Calculated properties

Ca1 Fe1 La1 Mo1 O6 (#4) by r²SCAN+U => lowest Γ-point optical vibrational wavenumber 93 cm-1
Mn1 O7 Y3 (#20) by DFT (r2SCAN) => lowest Γ-point optical vibrational wavenumber 89 cm-1
Cr1 O6 Sb1 Sn1 (#102) by r²SCAN+U => lowest Γ-point optical vibrational wavenumber 114 cm-1
Cd2 H2 O3 (#164) by r²SCAN+D4 => lowest Γ-point optical vibrational wavenumber 72 cm-1, highest Γ-point phonon frequency including LO–TO splitting 3812 cm-1, out-of-plane static dielectric constant 5.89